DFT results

Formula	Case	Method	Transition level above valence band (+1/0) [eV]	Transition level below conduction band (+1/0) [eV]	Transition level above valence band (0/-1) [eV]	Transition level below conduction band (0/-1) [eV]
chalcopyrite BeGeP2	Ge-on-P antisite	r2SCAN with HSE06 band edges	0.07	1.55	0.65	0.96